r²SCAN with HSE06 band edges gives a native Ti interstitial (Ti(i)) in ilmenite-type ZnTiO3 (remark: further charges may be stable) a number of unpaired electrons per defect of charge +4 of 0.00, a number of unpaired electrons per defect of charge +3 of 1 and a number of unpaired electrons per defect of charge +2 of 0.00.
hybrid DFT (HSE06) predicts that Ga(i) diffusion in zircon-type HfSiO4 (charge state +3) has an E_mig along [0 0 1] of 0.33 eV.
r²SCAN with HSE06 band edges gives Al on the Si site (AlSi) in 9R-BaSiO3 (Wyckoff position 6c at (0, 0, 0.38), growth conditions giving the defect its lowest formation energy) (remark: further charges may be stable; Its formation energy is below zero at every Fermi level, so either the crystal takes up this defect in bulk, or a competing phase that would limit it isn't listed) a defect formation energy E^f for a mid-gap Fermi level of -2.04 eV.
r²SCAN with HSE06 band edges gives Cl on O's site in Bi2TeO6 (P21/c) (site 4e at 0.26 0.78 0.1) a free-to-bound emission linewidth at 300 K (hole capture in charge state -1) of 0.65 eV.
r²SCAN with HSE06 band edges gives a Li-on-Hf antisite defect (LiHf) in RbLiHfS3 (Cmcm) (at the defect's most favorable μ limit) (remark: further charges may be stable) a defect formation energy E^f for a mid-gap Fermi level of 1.18 eV.
DFT (r2SCAN) gives the (001) surface plane of TiCoSi (Pnma) (top layer Co, then Si) an isotropic part of the surface stress tensor (positive for tension) of 2.2 N/m.
r²SCAN+rVV10 with HSE06 band edges predicts that I on the Se site (ISe) in Nb2Se9 (P-1) (most favourable growth environment for this defect, position 2i, (x, y, z) = (0.23, 0.43, 0.09)) (remark: further charges may be stable) has a defect formation energy at the valence band maximum (q = -1) of 1.91 eV.
DFT (r2SCAN) predicts that Ba and Ge on each other's sites in BaGe2P2 (P42mc) (charge: 0) has a defect formation energy E_form of a closely spaced antisite pair of 3.99 eV.